Simulation summary

Compound  Case  Method  Remark  Log10 of an upper bound on the high-pressure rate constant in s⁻¹ (200 °C)  Log10 of an upper bound on the high-pressure rate constant in s⁻¹ (300 °C)  Log10 of an upper bound on the high-pressure rate constant in s⁻¹ (400 °C)
gas-phase reaction Se(SiH3)Cl → SeCl + SiH3  -  a collision-limit estimate on ωB97M(2)//PBE0-D3(BJ)  not checked against measurements  -15.7  -10.0  -6.0
gas-phase reaction BiCl2(NHtBu) → BiCl2 + NHtBu  -  a collision-limit estimate on ωB97M(2)//PBE0-D3(BJ)  not checked against measurements  -5.3  -0.9  2.2
gas-phase reaction MnCp(vtms)(CO)2 → MnCp(CO)2 + SiMe3(vinyl)  vtms: vinyltrimethylsilane  a collision-limit estimate on CCSD(T)//PBE0-D3(BJ)  not checked against measurements; a ground state's spin is unsure  2.9  6.1  8.3
gas-phase reaction Pt(CO)3(CNMe) → Pt(CO)3 + CNMe  CNMe: methyl isocyanide  a collision-limit estimate on ωB97M(2)//PBE0-D3(BJ)  not checked against measurements  8.6  10.1  11.2
gas-phase reaction SnHMe3 → SnMe3 + H  -  a collision-limit estimate on PBE0-D3(BJ)  not checked against measurements  -17.2  -11.3  -7.2
the gas-phase reaction Ni(C2H4)(CO)3 → Ni(C2H4)(CO)2 + CO  -  a collision-limit estimate on CCSD(T)//PBE0-D3(BJ)  not checked against measurements  8.4  9.9  11.0
gas-phase reaction RuCpH(CO)2 → RuCpH(CO) + CO  -  a collision-limit estimate on ωB97M(2)//PBE0-D3(BJ)  not checked against measurements  -8.8  -4.1  -0.8
gas-phase reaction Cu(nacnac)(SMe2) → Cu(nacnac) + Me2S  nacnac: N,N'-dimethyl-2,4-pentanediiminato  a collision-limit estimate on ωB97M-V//PBE0-D3(BJ)  not checked against measurements  8.0  9.8  11.0
gas-phase reaction [Sc(iPr)3]2 → 2 Sc(iPr)3  -  a collision-limit estimate on ωB97M-V//PBE0-D3(BJ)  not checked against measurements  0.3  3.9  6.5
gas-phase reaction Si(OMe)3(dmae) → Si(OMe)3 + dmae  dmae: 2-dimethylaminoethoxo  a collision-limit estimate on ωB97M(2)//PBE0-D3(BJ)  not checked against measurements  -36.6  -26.5  -19.5
gas-phase reaction Ag(tfac) → Ag + tfac  tfac: trifluoroacetylacetonato  a collision-limit estimate on ωB97M-V//PBE0-D3(BJ)  not checked against measurements  -12.5  -7.4  -3.8
gas-phase reaction Mo(NH2)5 → Mo(NH2)4 + NH2  -  a collision-limit estimate on CCSD(T)//PBE0-D3(BJ)  not checked against measurements  -11.9  -7.0  -3.5
gas-phase reaction Mo(CO)5(PMe3) → Mo(CO)5 + PMe3  -  a collision-limit estimate on ωB97M(2)//PBE0-D3(BJ)  not checked against measurements  -4.5  -0.5  2.2
the gas-phase reaction Ta(vinyl)F4 → TaF4 + vinyl  -  a collision-limit estimate on ωB97M(2)//PBE0-D3(BJ)  not checked against measurements  -17.5  -11.1  -6.7
gas-phase reaction WCl2(NH2)4 → WCl2(NH2)3 + NH2  -  a collision-limit estimate on CCSD(T)//PBE0-D3(BJ)  not checked against measurements  -3.5  0.3  2.9
gas-phase reaction [Ga(SMe)3]2 → 2 Ga(SMe)3  -  a collision-limit estimate on CCSD(T)//PBE0-D3(BJ)  not checked against measurements  6.6  8.8  10.3
the gas-phase reaction GeMe3(NEtMe) → GeMe2(NEtMe) + Me  -  a collision-limit estimate on r2SCAN-D4//PBE0-D3(BJ)  not checked against measurements  -13.4  -7.9  -4.0
gas-phase reaction MoO2Cl2(NH3) → MoO2Cl2 + NH3  -  a collision-limit estimate on ωB97M-V//PBE0-D3(BJ)  not checked against measurements  10.1  11.4  12.2
gas-phase reaction InCpMe2 → InMe2 + Cp  -  a collision-limit estimate on r2SCAN-D4//PBE0-D3(BJ)  not checked against measurements  -6.7  -2.1  1.1
gas-phase reaction [Sc(OiPr)3]2 → 2 Sc(OiPr)3  -  a collision-limit estimate on PBE0-D3(BJ)  not checked against measurements  -7.8  -2.4  1.4
gas-phase reaction ZrCl2(NMe2)2 → ZrCl(NMe2)2 + Cl  -  a collision-limit estimate on ωB97M(2)//PBE0-D3(BJ)  not checked against measurements  -39.3  -29.6  -22.7
gas-phase reaction SnMe3(OtBu) → SnMe2(OtBu) + Me  -  a collision-limit estimate on ωB97M(2)//PBE0-D3(BJ)  not checked against measurements  -13.8  -8.2  -4.3
gas-phase reaction Sc(iPr-amd)3 → Sc(iPr-amd)2 + iPr-amd  iPr-amd: N,N'-diisopropylacetamidinato  a collision-limit estimate on ωB97M(2)//PBE0-D3(BJ)  not checked against measurements  -31.1  -21.7  -15.2
gas-phase reaction Zn(NEtMe)2 → Zn(NEtMe) + NEtMe  -  a collision-limit estimate on ωB97M-V//PBE0-D3(BJ)  not checked against measurements  -12.5  -6.7  -2.7